[PET-MAD, in a cluster expansion on structures that the potential relaxed and DFT didn't] ordered Hg0.5Zn0.5Se (I-42d, no. 122), pair: Hg Zn: disordering temperature by a learned potential's cluster expansion = 290 K, temperature of full disorder by a learned potential's cluster expansion = 300 K, share of antisites at 1000 K by a learned potential's cluster expansion = 50 %, ordering energy by a learned potential's cluster expansion = 9 meV per atom